Simulation summary

In experiments on ZrS2 (P-3m1), the density is 3.82 g/cm³ (pycnometry) and the cohesive energy is 5.98 eV per atom (heats of formation). We ran r2SCAN on 1T-ZrS2 (P-3m1) and found that its crystal density is 3.59 g/cc, its energy above the convex hull of competing phases is -62 meV/atom and its cohesive energy E_c is 5.66 eV/atom.
When LaNiBi2 (P21/m) is calculated with r2SCAN, the crystal density is 9.68 g/cc, the energy above the convex hull of competing phases is 24 meV/atom, the cohesive energy E_c is 3.92 eV/atom and the DOS(E_F) is 0.65 per eV per atom.
When TcBr3 (P63/mcm) is calculated with r2SCAN+rVV10, the crystal density is 5.06 g/cc, the energy above the convex hull of competing phases is 36 meV/atom and the cohesive energy E_c is 3.27 eV/atom.
When GaSCl (Pca21) is calculated with r2SCAN+rVV10, the crystal density is 3.22 g/cc, the energy above the convex hull of competing phases is -29 meV/atom and the cohesive energy E_c is 3.56 eV/atom.
When Zn6Cu11La2 (R-3m) is calculated with r2SCAN, the crystal density is 8.11 g/cc, the energy above the convex hull of competing phases is 32 meV/atom, the cohesive energy E_c is 3.30 eV/atom and the DOS(E_F) is 0.48 per eV per atom.
When BaNaP (P-62m) is calculated with r2SCAN, the crystal density is 3.72 g/cc, the energy above the convex hull of competing phases is -72 meV/atom and the cohesive energy E_c is 3.15 eV/atom.
We ran PBE+U on CoFeO5As (C2/c) and found that its crystal density is 4.54 g/cc.
We ran r2SCAN on LiMn4Ga8 (I4/mmm) and found that its crystal density is 6.53 g/cc, its energy above the convex hull of competing phases is 48 meV/atom, its cohesive energy E_c is 3.04 eV/atom and its DOS(E_F) is 0.33 per eV per atom.
When TaNaO3 (perovskite type, Pnma) is measured, the density is 7.119 g/cm³ (X-ray cell volume). We ran r2SCAN on cubic TaNaO3 (Pm-3m) and found that its crystal density is 6.82 g/cc, its energy above the convex hull of competing phases is 24 meV/atom and its cohesive energy E_c is 6.39 eV/atom.
Experimentally, CsNO2 (cubic, Pm-3m) has a density of 3.5 g/cm³. We ran r2SCAN+rVV10 on CsNO2 (Imm2) (no spin) and found that its crystal density is 3.03 g/cc and its cohesive energy E_c is 3.82 eV/atom.
We ran r2SCAN+U on CoBeF5 (C2/c) and found that its crystal density is 3.13 g/cc.
We ran r2SCAN on Ti3SnB4 (Pmmm) (no spin) and found that its crystal density is 5.21 g/cc, its cohesive energy E_c is 5.99 eV/atom and its DOS(E_F) is 0.31 per eV per atom.
Experiment gives NbS2 (P63/mmc) a density of 4.41 g/cm³ (hexagonal). Experiment gives NbS2 (phase not stated) a cohesive energy of 5.68 eV per atom. We ran r2SCAN on 2H-NbS2 and found that its crystal density is 4.24 g/cc, its energy above the convex hull of competing phases is -6 meV/atom and its cohesive energy E_c is 5.33 eV/atom.
Measurements on Mn2O3 (phase not stated) find a density of 4.9 g/cm³. We ran r2SCAN+U on Mn2O3 (R3) and found that its crystal density is 5.22 g/cc, its energy above the convex hull of competing phases is 57 meV/atom and its DOS(E_F) is 0.12 per eV per atom.
When Mn3Li2Te4 (P-3m1) is calculated with r2SCAN+rVV10, the crystal density is 4.88 g/cc, the energy above the convex hull of competing phases is 39 meV/atom and the cohesive energy E_c is 3.36 eV/atom.
We ran PBE on CuDyLa2S5 (Cmc21) and found that its crystal density is 5.54 g/cc, its energy above the convex hull of competing phases is 0 meV/atom and its DOS(E_F) is 0.05 per eV per atom.